Calculated properties

[HSE06] CaIrGa6 (space group P4/mmm) (remark: doubtful: it includes the strain energy of another functional's geometry): formation energy = -0.45 eV per atom
[r²SCAN] TiMnAu4Zn2 (space group P4/mmm): formation energy = -0.32 eV per atom
[mBEEF] BaOsN3 (space group Pmc21): formation energy = -0.18 eV per atom
[mBEEF] Sn6N6TeS2 (space group P-31m): formation energy = 0.33 eV per atom
[PBEsol] PdCu2Sn4 (space group R-3m): formation energy = -0.18 eV per atom
[PBEsol] Ni2PtSi (space group Pmma) (remark: doubtful: the cell's symmetry or starting geometry may have kept it from a lower structure): formation energy = -0.44 eV per atom
[r²SCAN] Hg2Cd2S3Te (space group P4mm): formation energy = -0.33 eV per atom
[LDA] PtCu2Al (space group P4/mmm): formation energy = -0.49 eV per atom